Within Boltzmann equation in r²SCAN, Lu2MoO6 (space group C2/c) is found to have an off-diagonal share of the lattice thermal conductivity at 300 K from r2SCAN Boltzmann transport of 21.45 %, a lattice thermal conductivity anisotropy ratio κ_max/κ_min at 300 K (BTE, r2SCAN) of 1.44, a lowest principal lattice thermal conductivity at 300 K from the phonon Boltzmann equation with r2SCAN force constants of 2.21 W/(m K), an average frequency-normalised phonon broadening at 300 K at the r2SCAN level of 2.6 % and an orientationally averaged κ_lat at 300 K from r2SCAN of 2.6 W/(m K).
Within Boltzmann equation in r²SCAN+rVV10, tetragonal In2TeS2 (space group I41md) is found to have an off-diagonal share of the lattice thermal conductivity at 300 K from r2SCAN Boltzmann transport of 4.69 %, a lattice thermal conductivity anisotropy ratio κ_max/κ_min at 300 K (BTE, r2SCAN) of 1.04, a lowest principal lattice thermal conductivity at 300 K from the phonon Boltzmann equation with r2SCAN force constants of 1.73 W/(m K), a mean relative phonon linewidth at 300 K (BTE, r2SCAN) of 1.87 % and an isotropic average of the lattice thermal conductivity tensor at 300 K (Boltzmann transport, r2SCAN meta-GGA) of 1.75 W/(m K).
tetragonal Ga2CS (space group I-42d) was studied in Boltzmann equation in r²SCAN, where its off-diagonal share of the lattice thermal conductivity at 300 K from r2SCAN Boltzmann transport equals 0.68 %, its lattice thermal conductivity anisotropy ratio κ_max/κ_min at 300 K (BTE, r2SCAN) equals 1.38, its lowest principal lattice thermal conductivity at 300 K from the phonon Boltzmann equation with r2SCAN force constants equals 21.09 W/(m K), its mean relative phonon linewidth at 300 K (BTE, r2SCAN) equals 0.56 %, its isotropic average of the lattice thermal conductivity tensor at 300 K (Boltzmann transport, r2SCAN meta-GGA) equals 23.79 W/(m K) and its r²SCAN κl,avg at T = 300 K and grain size d = 20 nm equals 4.8 W/(m K).
rhombohedral Mg3TeO6 (space group R-3) was studied in Boltzmann equation in r²SCAN, where its off-diagonal share of the lattice thermal conductivity at 300 K from r2SCAN Boltzmann transport equals 7.18 %, its lattice thermal conductivity anisotropy ratio κ_max/κ_min at 300 K (BTE, r2SCAN) equals 1.00, its lowest principal lattice thermal conductivity at 300 K from the phonon Boltzmann equation with r2SCAN force constants equals 8.41 W/(m K), its mean relative phonon linewidth at 300 K (BTE, r2SCAN) equals 1.64 % and its orientationally averaged κ_lat at 300 K from r2SCAN equals 8.42 W/(m K).